Relaxed structures from a DFT study of HBr adsorbed on AlN(10-10), with one F on each top Al and one H on each top N

They can include metastable forms and reference structures, such as a clean host or a free molecule. Learned potentials proposed many of the starting structures, and made any amorphous part.

A slab (Al48BrF12H13N48), relaxed in r2SCAN+rVV10 with the first 60 atoms held:
122
Lattice="10.556 0 0 -4.6852 8.7729 0 0 0 29" pbc="T T F"
F 1.662 0.183 5
F 4.399 1.645 5
F 7.137 3.107 5
F -0.681 4.57 5
F 2.057 6.031 5
F 4.794 7.494 5
H 8.136 1.237 5.637
H 0.318 2.699 5.636
H 3.056 4.161 5.636
H 5.794 5.623 5.637
H -2.025 7.085 5.637
H 0.713 8.548 5.637
Al 1.38 0.71 6.552
N 8.307 0.917 6.597
Al 4.118 2.172 6.552
N 0.489 2.379 6.597
Al 6.856 3.635 6.552
N 3.227 3.841 6.597
Al -0.963 5.097 6.552
N 5.964 5.304 6.597
Al 1.775 6.559 6.552
N -1.854 6.766 6.597
Al 4.513 8.021 6.552
N 0.884 8.228 6.597
Al 6.636 0.751 7.45
Al -1.182 2.213 7.45
Al 1.556 3.675 7.45
Al 4.294 5.137 7.45
Al -3.524 6.599 7.45
Al -0.787 8.061 7.45
N 3.015 0.944 7.467
N 5.753 2.406 7.467
N -2.066 3.868 7.467
N 0.672 5.33 7.467
N 3.41 6.792 7.467
N -4.408 8.254 7.467
Al 0 0 9.25
N 6.924 0.213 9.236
Al 2.738 1.462 9.25
N -0.894 1.675 9.236
Al 5.476 2.924 9.25
N 1.843 3.137 9.236
Al -2.342 4.386 9.25
N 4.581 4.599 9.236
Al 0.395 5.848 9.25
N -3.237 6.062 9.236
Al 3.133 7.311 9.25
N -0.499 7.524 9.236
Al 5.278 0.001 10.14
Al 8.015 1.463 10.14
Al 0.197 2.925 10.14
Al 2.935 4.387 10.14
Al 5.673 5.849 10.14
Al -2.146 7.311 10.14
N 1.646 0.213 10.15
N 4.383 1.675 10.15
N 7.121 3.137 10.151
N -0.697 4.6 10.151
N 2.041 6.062 10.15
N 4.779 7.524 10.15
Al 1.368 0.732 11.939
N 8.293 0.944 11.929
Al 4.106 2.193 11.939
N 0.474 2.406 11.929
Al 6.845 3.656 11.939
N 3.212 3.868 11.929
Al -0.974 5.119 11.94
N 5.95 5.33 11.929
Al 1.763 6.58 11.94
N -1.868 6.793 11.929
Al 4.502 8.043 11.94
N 0.87 8.254 11.929
Al 6.648 0.729 12.829
N 3.014 0.943 12.841
Al -1.171 2.193 12.829
N 5.753 2.404 12.84
Al 1.565 3.656 12.828
N -2.065 3.868 12.842
Al 4.303 5.119 12.827
N 0.671 5.331 12.844
Al -3.514 6.581 12.828
N 3.409 6.793 12.842
Al -0.776 8.041 12.829
N -4.409 8.256 12.844
Al -0.01 0.019 14.631
N 6.926 0.209 14.613
Al 2.725 1.483 14.625
N 9.66 1.673 14.615
Al 5.464 2.946 14.621
N 1.841 3.136 14.61
Al -2.353 4.408 14.625
N 4.581 4.599 14.608
Al 0.385 5.868 14.631
N -3.234 6.063 14.61
Al 3.125 7.325 14.63
N -0.497 7.524 14.614
N 1.661 0.188 15.481
Al 8.022 1.447 15.522
N 4.396 1.652 15.471
Al 0.207 2.905 15.526
N 7.133 3.114 15.471
Al 2.947 4.364 15.522
N -0.684 4.572 15.482
Al 5.685 5.826 15.522
N 2.054 6.03 15.476
Al -2.134 7.292 15.526
N 4.798 7.495 15.476
Al 0.602 8.759 15.521
H 1.49 0.507 16.442
H 4.226 1.971 16.431
H 6.962 3.433 16.431
H -0.855 4.892 16.442
H 1.928 6.325 16.453
H 4.622 7.764 16.453
F 8.257 0.966 17.1
F 0.483 2.375 17.079
F 3.236 3.813 17.067
F 5.983 5.279 17.067
F -1.847 6.769 17.079
F 0.872 8.296 17.099
H 2.745 8.065 18.559
Br 3.402 6.81 18.72

A slab (Al48BrF12H13N48), relaxed in r2SCAN+rVV10 with the first 60 atoms held:
122
Lattice="10.556 0 0 -4.6852 8.7729 0 0 0 29" pbc="T T F"
F 1.662 0.183 5
F 4.399 1.645 5
F 7.137 3.107 5
F -0.681 4.57 5
F 2.057 6.031 5
F 4.794 7.494 5
H 8.136 1.237 5.637
H 0.318 2.699 5.636
H 3.056 4.161 5.636
H 5.794 5.623 5.637
H -2.025 7.085 5.637
H 0.713 8.548 5.637
Al 1.38 0.71 6.552
N 8.307 0.917 6.597
Al 4.118 2.172 6.552
N 0.489 2.379 6.597
Al 6.856 3.635 6.552
N 3.227 3.841 6.597
Al -0.963 5.097 6.552
N 5.964 5.304 6.597
Al 1.775 6.559 6.552
N -1.854 6.766 6.597
Al 4.513 8.021 6.552
N 0.884 8.228 6.597
Al 6.636 0.751 7.45
Al -1.182 2.213 7.45
Al 1.556 3.675 7.45
Al 4.294 5.137 7.45
Al -3.524 6.599 7.45
Al -0.787 8.061 7.45
N 3.015 0.944 7.467
N 5.753 2.406 7.467
N -2.066 3.868 7.467
N 0.672 5.33 7.467
N 3.41 6.792 7.467
N -4.408 8.254 7.467
Al 0 0 9.25
N 6.924 0.213 9.236
Al 2.738 1.462 9.25
N -0.894 1.675 9.236
Al 5.476 2.924 9.25
N 1.843 3.137 9.236
Al -2.342 4.386 9.25
N 4.581 4.599 9.236
Al 0.395 5.848 9.25
N -3.237 6.062 9.236
Al 3.133 7.311 9.25
N -0.499 7.524 9.236
Al 5.278 0.001 10.14
Al 8.015 1.463 10.14
Al 0.197 2.925 10.14
Al 2.935 4.387 10.14
Al 5.673 5.849 10.14
Al -2.146 7.311 10.14
N 1.646 0.213 10.15
N 4.383 1.675 10.15
N 7.121 3.137 10.151
N -0.697 4.6 10.151
N 2.041 6.062 10.15
N 4.779 7.524 10.15
Al 1.369 0.732 11.939
N 8.292 0.944 11.929
Al 4.107 2.194 11.94
N 0.475 2.406 11.929
Al 6.844 3.656 11.941
N 3.212 3.868 11.93
Al -0.974 5.119 11.941
N 5.95 5.33 11.93
Al 1.764 6.58 11.94
N -1.868 6.793 11.93
Al 4.502 8.042 11.939
N 0.87 8.255 11.93
Al 6.646 0.732 12.829
N 3.015 0.944 12.843
Al -1.172 2.195 12.826
N 5.752 2.406 12.845
Al 1.566 3.656 12.829
N -2.066 3.869 12.843
Al 4.304 5.117 12.83
N 0.672 5.331 12.845
Al -3.513 6.578 12.83
N 3.41 6.792 12.843
Al -0.775 8.042 12.83
N -4.407 8.253 12.841
Al -0.011 0.021 14.623
N 6.924 0.212 14.613
Al 2.728 1.482 14.627
N -0.894 1.674 14.608
Al 5.465 2.944 14.632
N 1.844 3.137 14.613
Al -2.351 4.403 14.631
N 4.581 4.599 14.614
Al 0.385 5.868 14.632
N -3.236 6.059 14.615
Al 3.122 7.33 14.627
N -0.499 7.524 14.614
N 1.658 0.188 15.474
Al 8.028 1.442 15.521
N 4.396 1.648 15.483
Al 0.207 2.903 15.521
N 7.134 3.107 15.478
Al 2.946 4.367 15.527
N -0.679 4.572 15.478
Al 5.683 5.831 15.525
N 2.056 6.036 15.483
Al -2.136 7.293 15.525
N 4.792 7.5 15.474
Al 0.603 8.753 15.527
H 1.49 0.501 16.436
H 4.226 1.968 16.444
H 1.884 6.355 16.443
H 4.625 7.814 16.436
H 7.003 3.417 16.45
H -0.864 4.852 16.45
F 8.336 0.914 17.075
F 0.475 2.353 17.075
F 3.213 3.833 17.08
F 5.934 5.343 17.094
F -1.871 6.813 17.094
F 0.899 8.235 17.08
H -1.405 2.643 18.639
Br -2.076 3.898 18.726
